First-principles data

| compound | symmetry | system | functional | result | expt. |
|---|---|---|---|---|---|
| VW3Ta2C6 | Cm, No. 8 | -2% biaxial strain parallel to (010) | r²SCAN | lattice parameter along the a axis 5.780 angstrom; b lattice parameter 5.693 angstrom; cell parameter along the c axis 7.645 angstrom; mass per unit volume 13.94 g cm⁻³; avg. NN distance rNN 2.171 angstrom; d_min(V–first shell) 2.137 angstrom | - |
| 4H-SiC | P63mc | started as P63mc | MEAM (force field) | compression modulus 230 GPa | bulk modulus = 220 GPa (4H, 300 K, adiabatic, from measured elastic constants) |
| NiCoFeTi | P4mm, No. 99 | - | SevenNet-0 (machine-learned potential) | ΔEf -0.2 eV per atom | - |
| cesium tetrachloromercurate (Cs2HgCl4) | P2_1, No. 4 | - | GGA-PBEsol | me* 0.64 m0 | - |